DFT results

- Si0.5Ge0.5(100), with OH on each dimer's Si and H on its Ge, on alternate sides of the row, recoil ejection of GeH from the surface, kick along the outward normal to the group GeH as a whole, which has 2 Ge-Ge and 1 Ge-Si bonds to the surface and whose Ge lies 2.09 Å below the highest atom, 1.22 nm² cell at 0 K: DFT-r2SCAN (remark: Bader's method divides the host's own bonds unreliably) q_Bader of the kicked Ge (before the kick) 0.19 e, average QTAIM charge of the Ge atoms directly bonded to it before the impulse -0.21 e, average QTAIM charge of the Si atoms directly bonded to it before the impulse 1.05 e